DFT results

With DFT (PBEsol), we obtain for AgGaS2 (silver gallium sulfide) (R3m) (on the lattice of AgAlS2) an electron band mass of 0.29 m_e. Calculations on CuZn2AlTe4 (Aem2) with SevenNet-0 (machine-learned potential) yield a bulk modulus B0 of 47 GPa. With GFN1-xTB (tight binding), we obtain for Ga2AlPAs2 (P3m1) an arithmetic mean of the Voigt and Reuss shear moduli of 32.34 GPa, an isotropic Young's modulus in the Voigt–Reuss–Hill (VRH) scheme of 82.46 GPa, an elastic stiffness c11 of 111.1 GPa, an elastic stiffness c12 of 40.29 GPa, an elastic stiffness c13 of 32.79 GPa and an elastic stiffness c33 of 115.5 GPa. With r2SCAN meta-GGA, we obtain for Nb3MoN4 (P-6m2) (+0.5% biaxial strain in the (0001) plane) a density of states within about 0.2 eV of the Fermi energy of 0.273 states/eV per atom, an energy difference ΔE with respect to the unstrained lattice of 1.445 meV per atom and an average in-plane stress (σxx + σyy)/2 (tensile > 0) of 3.659 GPa. Calculations on Co2PtNiN (P4/mmm) (at 10 GPa) with HSE06 hybrid DFT yield a calculated band gap of 0.00 eV. Calculations on AgCuSe6 (C2/m) (+2% biaxial strain in the (100) plane, other dimensions held) with vdW-DF2 yield a density of states within about 0.2 eV of the Fermi energy of 0.354 states/eV per atom. With PET-OMat-S (machine-learned potential), we obtain for Ni3AgCu4 (P2/m) a lowest zone-center optical phonon frequency (negative if imaginary) of 97.88 cm-1. With TASK, we obtain for C18H15NO2 (P21) a calculated direct gap Eg,dir of 3.761 eV.